Q: What does DFT-PBEsol give for BaLi2GeS4 (#113)?
A: The E_form is -0.9 eV/atom.

Task: estimate the RPA@r2SCAN result for CuTePSe (#160).
Answer: E_form 0.1 eV/atom

Q: What does DFT-r2SCAN give for CdMg4S2Se3 (#44)?
A: The E_form is -1.4 eV/atom.

Task: estimate the DFT-HSE06 result for Cu3Ga3SiSe8 (#81).
Answer: E_form -0.6 eV/atom

Q: What does DFT-HSE06 give for Ti3NbSe8 (#164) (remark: doubtful: it includes the strain energy of another functional's geometry)?
A: The E_form is -1.2 eV/atom.

Q: What does DFT-HSE06 give for Ge3Si2C (#156) (remark: doubtful: it includes the strain energy of another functional's geometry)?
A: The E_form is 0.4 eV/atom.

Q: What does DFT-r2SCAN give for B5P2As2Sb (R3m)?
A: The E_form is -0.1 eV/atom.

Task: estimate the DFT-r2SCAN result for BaLaFe2O5 (#123) (FM state) (remark: doubtful: it includes the strain energy of another functional's geometry).
Answer: E_form -2.4 eV/atom

Task: estimate the DFT-r2SCAN result for LuTaN2O (#14) (remark: doubtful: it includes the strain energy of another functional's geometry).
Answer: E_form -2.2 eV/atom

Task: estimate the DFT-r2SCAN result for MnNiSi4 (#123).
Answer: E_form -0.2 eV/atom

Q: What does DFT-HSE06 give for NiPd3Au2Sn8 (#6)?
A: The E_form is -0.4 eV/atom.

Q: What does TM give for Cd2CoPtN (#123)?
A: The E_form is 0.2 eV/atom.

Task: estimate the SevenNet-l3i5 (machine-learned potential) result for FeCo4Pt6Rh (#25).
Answer: E_form -0.1 eV/atom

Q: What does PET-OMat-S (machine-learned potential) give for Ru8Ag (#139)?
A: The E_form is 0.5 eV/atom.

Q: What does DFT-r2SCAN give for CaBeZn2S4 (I-42m)?
A: The E_form is -1.3 eV/atom.

Q: What does PET-MAD-S 1.6 (machine-learned potential) give for BaLaS2Br (P4/nmm)?
A: The E_form is -2.3 eV/atom.

Q: What does DFT-r2SCAN give for AgNaIn2Se4 (I-42m)?
A: The E_form is -0.7 eV/atom.

Q: What does DFT-r2SCAN give for Co2AuCuN (#123) (remark: not the ground state)?
A: The E_form is 0.1 eV/atom.

Task: estimate the DFT-HSE06 result for Sn3Se2Te (#164) (P-3m1 before relaxation) (remark: doubtful: it includes the strain energy of another functional's geometry).
Answer: E_form -0.3 eV/atom

Q: What does DFT-r2SCAN give for Ir2Sb5O12 (#12) (remark: doubtful: it includes the strain energy of another functional's geometry)?
A: The E_form is -1.1 eV/atom.

Task: estimate the PET-MAD-S 1.6 (machine-learned potential) result for RbKPb2P2 (#156).
Answer: E_form -0.4 eV/atom

Q: What does DFT-r2SCAN give for MgSb4O8 (P-1)?
A: The E_form is -1.5 eV/atom.

Task: estimate the r2SCAN+rVV10 result for LaTiAl2O6 (#123) (remark: doubtful: it includes the strain energy of another functional's geometry).
Answer: E_form -3.2 eV/atom

Task: estimate the r2SCAN+D3(BJ) result for C4H12F4O2Se2Sn2 (#2).
Answer: E_form -0.8 eV/atom

Q: What does DFT-r2SCAN give for CdSiCl6 (#148)?
A: The E_form is -1.1 eV/atom.

Task: estimate the DFT (LDA) result for C2Cl4N3Bi (Cmcm) (remark: doubtful: it includes the strain energy of another functional's geometry).
Answer: E_form -0.1 eV/atom

Q: What does DFT-PBEsol give for W2CoPtNi2 (#99)?
A: The E_form is 0.0 eV/atom.

Task: estimate the SevenNet-l3i5 (machine-learned potential) result for KBiRu2O6 (P4/mmm).
Answer: E_form -1.0 eV/atom

Task: estimate the r2SCAN+SOC result for AgTeS2 (#31) (remark: doubtful: it includes the strain energy of another functional's geometry).
Answer: E_form 0.0 eV/atom

Q: What does DFT-r2SCAN give for Pb7SnS6Se2 (#10)?
A: The E_form is -0.6 eV/atom.

Q: What does rev-vdW-DF2 give for SnTaSe4 (C2/m)?
A: The E_form is -0.5 eV/atom.

Q: What does DFT-r2SCAN give for Sn2Zn2SeTe3 (#156)?
A: The E_form is -0.3 eV/atom.